DFT results

Task: estimate the DFT-r2SCAN result for an O atom (bonded to 1 In, 1 Ga and 1 Zn; 3.45 Å from the defect) at an O vacancy (charge 0; the missing O was bonded to 2 In and 2 Zn; nearest metals In at 1.4 Å, Zn at 1.8 Å, In at 2.4 Å, Zn at 2.8 Å and In at 3.8 Å) in a-InGaZnO4 (remark: such values missed their lab check; a learned potential made the glass).
Answer: quadrupole coupling C_Q of ¹⁷O 5.73 MHz and field-gradient asymmetry η 0.64